Calculated properties

single Ag atom on freestanding 1H-MoS2 monolayer with two adjacent S column vacancies (four S atoms missing), at the transition state for crossing the sheet by r2SCAN+rVV10 -> distance from the sheet's mid-plane 0.12 angstrom, Bader charge of Ag 0.01 e, Hirshfeld spin population of Ag, N↑ − N↓ 0.10 μ_B, spin moment of the whole cell (N↑ − N↓) 1 μ_B, nearest-neighbour Ag–Mo distance 2.38 angstrom, nearest-neighbour Ag–S distance 2.61 angstrom
loss of one O atom from adsorbed CH3O to the Ni(111) surface, leaving CH3* and O* by optB88-vdW//rev-vdW-DF2 (remark: not checked against measurements) -> surface reaction energy ΔE, each adsorbate in its own cell -0.22 eV
polar orthorhombic (Pca21) Hf0.5Zr0.5O2 with Be on 3.12% of the cation sites and compensating vacancies on 1.56% of the O sites, stress-free, one quasi-random Zr16Hf15BeO63 cell, single domain, axis 1 the long one and 3 along the polarization as counted from fluorite by PBEsol (remark: not checked against measurements) -> piezoelectric charge coefficient (d33) -2.2 pm/V, piezoelectric charge coefficient (d31) -2.2 pm/V, piezoelectric charge coefficient (d32) -2.5 pm/V, piezoelectric charge coefficient (d15) -2.7 pm/V, piezoelectric charge coefficient (d24) 8.9 pm/V, effective piezoelectric coefficient d33,f of a clamped film along c -3.66 pm/V
reaction Mo(CH2CHCH2)Cp(CO)2* → Mo(CH2CHCH2)(CO)2* + (Cp)* on Mo(110) precovered with 1.7 CH2CHCH2 per nm², surface cell area 1.75 nm² by r2SCAN+rVV10//rev-vdW-DF2 (remark: the same calculation in rev-vdW-DF2 missed its lab check on clean surfaces' barriers; a lower path may have been missed; only an estimate, as no saddle converged; DFT didn't follow the whole path) -> E_TS − E(gas-phase reactant) -2.21 eV